First-principles data

Ag2Sc3AsTe4 (space group R-3m); r2SCAN+rVV10; orientationally averaged coefficient of linear thermal expansion αL at 300 K from fully quasiharmonic r²SCAN calculations: 12.7 ×10⁻⁶ K⁻¹; fraction of the positive contribution to thermal expansion canceled by modes with negative Grüneisen parameters at 300 K (r2SCAN): 5 %; adiabatic temperature change with pressure dT_ad/dP (300 K, r2SCAN with dispersion): 7.1 K/GPa
LaMgSb2 (lanthanum magnesium antimonide) (space group Pbcm); optB86b-vdW; volume: 29 Å³ per atom
AlTi(BO3)2 (space group R-3), temperature: 300; r2SCAN+U (remark: without scattering by spins); lattice thermal conductivity along the most conductive direction at 300 K (BTE, r2SCAN+U): 29.67 W/m·K; r2SCAN+U BTE mean phonon thermal conductivity at 300 K neglecting phonon-isotope scattering: 27.76 W/m·K; κL along a at 300 K (BTE, r2SCAN+U): 29.20 W/m·K; lattice thermal conductivity along the b axis at 300 K (BTE, r2SCAN+U): 27.57 W/m·K; c-axis lattice thermal conductivity at 300 K from the Boltzmann transport equation with r2SCAN+U: 25.70 W/m·K
La2BeO4 (lanthanum beryllium oxide) (space group P2_1/c); r2SCAN meta-GGA; E_f: -3.5 eV/atom